Calculated properties

Co11NiZn4C2 [I4mm] was studied in SevenNet-0 (machine-learned potential), where its ΔH$_{f}$ equals -0.03 eV atom⁻¹.

Within HSE06, Y2CuAl3 [P63/mmc] (remark: doubtful: it includes the strain energy of another functional's geometry) is found to have a ΔH$_{f}$ of -0.51 eV atom⁻¹.

NbV$_{5}$C$_{4}$ [P4/m] was studied in LAK, where its ΔH$_{f}$ equals -0.28 eV atom⁻¹.

Mo2AlC [R3m] was studied in r2SCAN+SOC, where its ΔH$_{f}$ equals -0.19 eV atom⁻¹.

Within PBEsol+D3, SeS$_{7}$ [P1] (remark: doubtful: it includes the strain energy of another functional's geometry) is found to have a ΔH$_{f}$ of -0.05 eV atom⁻¹.

ZrCo$_{5}$NiSi$_{6}$ [Cmm2] was studied in MACE-MPA-0 (machine-learned potential), where its ΔH$_{f}$ equals -0.58 eV atom⁻¹.

SnPb5S3Te2Se [Cm] was studied in PET-OMat-S (machine-learned potential), where its ΔH$_{f}$ equals -0.46 eV atom⁻¹.

Ti4SiN3 [P63/mmc] was studied in GGA-PBEsol, where its ΔH$_{f}$ equals -1.67 eV atom⁻¹.

CsCaSbCl$_{6}$ [P312] was studied in r2SCAN+SOC (remark: doubtful: it includes the strain energy of another functional's geometry), where its ΔH$_{f}$ equals -1.88 eV atom⁻¹.

FeCo2Al3 [P4/mmm] was studied in OFR2 (remark: doubtful: it includes the strain energy of another functional's geometry), where its ΔH$_{f}$ equals -0.51 eV atom⁻¹.

Within r²SCAN, La$_{2}$Cu$_{3}$Ga$_{6}$ [P-62m] is found to have a ΔH$_{f}$ of -0.46 eV atom⁻¹.

Hf$_{3}$ZrMo$_{4}$Si$_{4}$ [Pm] was studied in SevenNet-l3i5 (machine-learned potential), where its ΔH$_{f}$ equals -0.73 eV atom⁻¹.